ordered Mo0.75W0.25Te2, 2D form; revPBE; work function: 4.47 eV
NiZrSi2(100) surface [Pmn2_1], 7.7 Å film; LDA; work function: 4.29 eV
ordered In0.4Ga0.4Al0.2As(11-20) surface [R3m], 6.3 Å film; HSEsol; computed energy gap: 0.95 eV
HfZrW4 [F-43m], Mo substituting for Hf, 1 in 4; GGA-PBEsol; near-Fermi-level density of states (DOS, window half-width ≈ 0.4 eV): 0.507 states/eV per atom
NiPtSi2(100) surface [Pmn2_1], 5.3 Å film; RPBE; near-Fermi-level density of states (DOS, window half-width ≈ 0.2 eV): 0.465 states/eV per atom
full-Heusler Pd2LiGe; LDA; near-Fermi-level density of states (DOS, window half-width ≈ 0.4 eV): 0.469 states/eV per atom
MoTi4N5 [C2/m]; LDA; near-Fermi-level density of states (DOS, window half-width ≈ 0.4 eV): 0.414 states/eV per atom
δ-titanium(II) hydride(111) surface, 23.0 Å film; LDA; work function: 4.63 eV
ordered Ba0.5Sr0.5F2 [R-3m]; GGA-PBE (remark: doubtful); direction-averaged hole mass m_h (harmonic mean): 3.917 m_e
TiVCN(11-20) surface [R3m], 7.3 Å film; vdW-DF2; near-Fermi-level density of states (DOS, window half-width ≈ 0.2 eV): 0.565 states/eV per atom
TaSnSe4 [P-3m1], neutral Sn interstitial, 24-atom cell, from the pure elements; optB88-vdW (remark: doubtful: it includes the strain energy of another functional's geometry); defect formation enthalpy ΔH_f: 1.36 eV
Ag2Au3Pt5 [P1]; r²SCAN (remark: doubtful); near-Fermi-level density of states (DOS, window half-width ≈ 0.4 eV): 0.654 states/eV per atom
Al2Ga3InN6 [P3m1], Cd atom occupying an Al lattice site (site 2 of 2), 1 in 6; LDA (remark: doubtful); net spin magnetisation per cell: 0.423 Bohr magnetons; largest local spin magnetic moment μ_spin: 0.048 Bohr magnetons
Hf4S5ClSe2 [P3m1], middle pair; r²SCAN (remark: doubtful: the moment doesn't fit the electron count, so bands are partly filled on this k-mesh); net spin magnetisation per cell: 0.699 Bohr magnetons; largest local spin magnetic moment μ_spin: 0.044 Bohr magnetons
Mo3TaS6Se2 [Pm], Cl atom occupying a S lattice site (site 2 of 6), 1 in 12; r2SCAN+D3(BJ); substitution energy E_sub: -0.54 eV
ordered Mg0.25Cd0.75O [Amm2]; SCAN; effective mass of electrons: 0.17 m_e